HSE06 on r²SCAN geometries run on a-InGaZnO (In:Ga:Zn = 2:2:1), O atom (bonded to 2 Ga and 1 Zn at 1.86 to 2.13 Å), defect-free quenched configuration #2 (remark: such values missed their lab check; a learned potential made the glass) finished: nuclear quadrupole coupling constant C_Q of ¹⁷O = 4.84 MHz
DFT (r2SCAN) run on TiAl (P4/mmm), cleavage on the (111) plane, L10 structure, cut between atomic planes 2.31 Å apart, with Ti and Al outermost on both sides (remark: r2SCAN probably overstates the clean faces' magnetism) finished: maximum atomic moment m_max at a rigid cleavage opening of 1.9 Å = 0.96 μ_B, maximum atomic moment m_max at a rigid cleavage opening of 2.6 Å = 0.97 μ_B, maximum atomic moment m_max at a rigid cleavage opening of 3.6 Å = 0.98 μ_B, largest local moment μ_max in the unrelaxed, widely separated halves = 0.98 μ_B
r²SCAN+rVV10 run on ZrO2 in the polar orthorhombic Pca2_1 phase, -3% biaxially strained (001) film, homogeneous polarization reversal along the T-phase path finished: mean anion travel with respect to the cation sublattice = 0.630 Å, Z* of an anion averaged over its travel = -2.08 e
RPBE ΔSCF on r²SCAN+rVV10 geometries run on clean TiN(100) slab, C atom (in C3H9Si; bonded to 3 H and Si; one of 3 alike) of the adsorbed product of the step SiMe3(NMe2) → SiMe3* + NMe2*, surface coverage 0.86 nm⁻² (remark: not checked against measurements; the product may have lower forms; the hole is probably overscreened in this small cell) finished: C 1s core-level shift vs. C bound to 3 H and Si in gas-phase DMATMS after adding the work function of the adsorbate-free surface = -1.77 eV
DD-r²SCAN run on zinc-blende Si0.5Ge0.5 (F-43m, cubic), Sb(Si) defect, ordered alloy, lowest-energy configuration for each charge state (remark: not checked against measurements) finished: ΔV_rel (q = +1, E_F = E_V) = 13.6 Å3, relaxation volume of the defect with charge +1, electron chemical potential at the CBM = 11.0 Å3, linear strain dependence of the formation energy under in-plane biaxial tension on (001), defect charge +1, Fermi level pinned at the valence band edge = -96 meV/%, ∂E_form/∂ε for [110] uniaxial loading with free lateral relaxation, tensile strain positive, charge +1, Fermi energy at the VBM = -46 meV/%
rev-vdW-DF2 run on dissociation of adsorbed Ta(HI)NI to adsorbed TaNI and HI on N-terminated ε-TaN(10-11) (remark: this method puts whole depositions too far uphill) finished: reaction energy with each species adsorbed separately = -0.26 eV
transition-state theory on rev-vdW-DF2//r²SCAN+rVV10 run on a-HfO2 slab with 6.7 surface OH per nm², reaction O-H* + ZrCp(NMe2)3 → O-Zr(C5H5)(NMe2)2* + HNMe2 (ZrCp(NMe2)3 = (cyclopentadienyl)tris(dimethylamido)zirconium), A = 1.19 nm², P = 10 Pa (remark: this method missed its lab check on sticking probabilities; an upper limit; no saddle was found; one patch of a glass that a learned potential made) finished: log10 of the probability of reaction per gas-surface collision at 250 °C = 0.0
B2GP-PLYP-D3(BJ)//ωB97X-D3(BJ) run on gaseous TiCl(OMe), name: chloro(methoxo)titanium (remark: not checked against measurements; spin-contaminated) finished: VEA = 0.72 eV, AEA = 0.75 eV, anion vertical detachment energy = 0.78 eV